PET-MAD-S 1.6 (machine-learned potential) run on Hg2Zn3S4Se [R3m], (11-20) surface plane, film thickness 4.0 Å finished: specific surface energy = 0.28 J/m^2
r²SCAN run on Al4P3As [R3m], (11-20) surface plane, film thickness 9.8 Å (remark: doubtful: it includes the strain energy of another functional's geometry) finished: specific surface energy = 0.98 J/m^2
PET-OMAD-S (machine-learned potential) run on Ga2Al3 [Immm], (010) surface plane, film thickness 6.2 Å finished: specific surface energy = 0.82 J/m^2
r²SCAN run on monoclinic wolframite scandium niobate, (001) surface plane, film thickness 10.1 Å finished: specific surface energy = 1.40 J/m^2
PET-OMAD-S (machine-learned potential) run on PbSnSSe [P3m1], (11-20) surface, 4.1 Å film finished: specific surface energy = 0.23 J/m^2
PET-OMAD-S (machine-learned potential) run on TlSe-type thallium indium disulfide [I4/mcm], (100) surface plane, film thickness 7.7 Å finished: specific surface energy = 0.18 J/m^2
GGA-PBE run on B3N2As [C2/m], (100) surface plane, film thickness 10.8 Å finished: specific surface energy = 0.16 J/m^2
PET-MAD-S 1.6 (machine-learned potential) run on TaMo [Cmmm], (010) surface plane, film thickness 11.7 Å finished: specific surface energy = 2.64 J/m^2
GGA-PBEsol run on FePd (iron palladium) [R-3m], (10-10) surface plane, film thickness 4.6 Å finished: specific surface energy = 1.95 J/m^2
PBE+rVV10L run on gallium-I, (010) surface plane, film thickness 3.9 Å (remark: doubtful: it includes the strain energy of another functional's geometry) finished: specific surface energy = 0.72 J/m^2; vs measured: Ga (Cmce): mean surface energy 0.77 J/m² (293 K)
PBE+D3 run on InAlN2 [Pna21], (010) surface, 10.0 Å film (remark: doubtful: it includes the strain energy of another functional's geometry) finished: specific surface energy = 2.00 J/m^2
GGA-PBE run on TaNbN2 [P-6m2], (11-20) surface plane, film thickness 4.4 Å (remark: doubtful: it includes the strain energy of another functional's geometry) finished: specific surface energy = 2.51 J/m^2